We ran r²SCAN on TiFeRhSn in F-43m, #216 and found that its enthalpy of formation is -0.48 eV/atom. We ran r2SCAN+rVV10 on MgIn2Te4 in I-42m, #121 and found that its enthalpy of formation is -0.60 eV/atom. We ran r2SCAN+U on PbNiO3 in R-3, #148 and found that its enthalpy of formation is -1.11 eV/atom. When MnCo2Ga8 in Cmmm, #65 is calculated with r²SCAN, the enthalpy of formation is -0.15 eV/atom.